Simulation summary

Within RPBE//r²SCAN+rVV10, the reaction O(surface) + Cl2(g) → 2 Cl(surface) + 1/2 O2(g) on initially bare tetragonal SrTiO3(001), TiO2-ended, after replacing 5.0 O per nm² by 2 Cl each (1.21 nm² cell) (remark: not checked against measurements; a rebuilt layer, which a real surface needn't reach) is found to have an average reaction energy from zero to this coverage of -0.51 eV.

Within r²SCAN+rVV10, the reaction O(g) → O(surface) on Ge(111), with one H on each top Ge atom, after adsorbing 2.4 O per nm² (1.25 nm² cell) (remark: this method missed its lab check on metals) is found to have an average reaction energy from zero to this coverage of -5.41 eV.

Within r²SCAN+rVV10, the reaction OH(surface) + 1/2 Br2(g) → Br(surface) + 1/2 O2(g) + 1/2 H2(g) on hydroxylated bixbyite Y$_{2}$O$_{3}$ (111) slab, 3.1 bridging OH per nm², 3.1 OH per nm² replaced by Br (surface unit cell of 1.94 nm²) (remark: not checked against measurements) is found to have an average reaction energy from zero to this coverage of 1.19 eV.

Within HSE06//r²SCAN+rVV10, the reaction HCl(g) → HCl(surface, split or whole) on GaN(10-10) terminated by one OH per top Ga and one H per top N, loaded with 8.1 HCl/nm² (surface unit cell of 0.99 nm²) (remark: not checked against measurements; a rebuilt layer, which a real surface needn't reach) is found to have an average reaction energy from zero to this coverage of -0.89 eV and a mean differential reaction energy over the coverage step from 6.1 per nm² to this coverage of -0.88 eV.

The reaction HF(g) → HF(surface, split or whole) on initially bare anatase TiO2(001), after adsorbing 1.6 HF per nm² (1.28 nm² cell) was studied in r²SCAN+rVV10 (remark: not checked against measurements; a rebuilt layer, which a real surface needn't reach; the starting surface has a lower form), where its mean differential reaction energy over the coverage step from 0.8 per nm² to this coverage equals -2.57 eV.

The reaction O(surface) + 2 HBr(g) → 2 Br(surface) + H2O(g) on initially bare rutile SnO2(110), after replacing 7.0 O per nm² by 2 Br each (1.29 nm² cell) was studied in RPBE//r²SCAN+rVV10 (remark: not checked against measurements; a rebuilt layer, which a real surface needn't reach; sensitive to the slab's thickness), where its average reaction energy from zero to this coverage equals -0.71 eV and its mean differential reaction energy over the coverage step from 4.7 per nm² to this coverage equals -1.25 eV.

The reaction H(surface) + HBr(g) → Br(surface) + H2(g) on 4H-SiC(0001):H (1 ML H on the top Si layer) after substitution of 1.0 H nm⁻² by Br (surface unit cell of 0.98 nm²) was studied in rev-vdW-DF2//r²SCAN+rVV10 (remark: r2SCAN+rVV10 missed its lab check on metals; on the hexagonally stacked one of this polytype's two terraces), where its average reaction energy from zero to this coverage equals -0.92 eV.

The reaction NH3(g) → N(surface) + 3/2 H2(g) on initially bare Al(100), after adsorbing 6.3 N per nm² (1.27 nm² cell) was studied in rev-vdW-DF2//r²SCAN+rVV10 (remark: r2SCAN+rVV10 missed its lab check; a rebuilt layer, which a real surface needn't reach), where its average reaction energy from zero to this coverage equals -1.04 eV.

The reaction O(surface) + 2 HCl(g) → 2 Cl(surface) + H2O(g) on α-Al$_{2}$O$_{3}$(1-102) (initially bare) after replacement of 6.6 O/nm² with 2 Cl per O (surface unit cell of 1.22 nm²) was studied in HSE06//r²SCAN+rVV10 (remark: not checked against measurements; a rebuilt layer, which a real surface needn't reach), where its average reaction energy from zero to this coverage equals -0.44 eV and its mean differential reaction energy over the coverage step from 4.1 per nm² to this coverage equals 0.44 eV.

The reaction F(g) → F(surface) on clean Ru(10-10) surface after uptake of 2.2 F atoms/nm² (surface unit cell of 0.92 nm²) was studied in r²SCAN+rVV10 (remark: this method missed its lab check; not fully relaxed; r2SCAN+rVV10's magnetism here may be an artefact), where its average reaction energy from zero to this coverage equals -4.43 eV.

The reaction OH(surface) + 1/2 F2(g) → F(surface) + 1/2 O2(g) + 1/2 H2(g) on OH-covered m-ZrO$_{2}$(001) with 7.5 nm⁻² bridge-bonded OH, after one-for-one F-for-OH exchange of 5.6 OH nm⁻² (surface unit cell of 1.07 nm²) was studied in r²SCAN+rVV10 (remark: not checked against measurements), where its average reaction energy from zero to this coverage equals -0.75 eV.

The reaction H(g) → H(surface) on initially adsorbate-free p(2×2) buckled-dimer Si$_{0.5}$Ge$_{0.5}$(100), bearing 4.9 adsorbed H atoms per nm² (surface unit cell of 1.23 nm²) was studied in RPBE//r²SCAN+rVV10 (remark: r2SCAN+rVV10 missed its lab check on metals; one random arrangement of the alloy), where its average reaction energy from zero to this coverage equals -2.87 eV.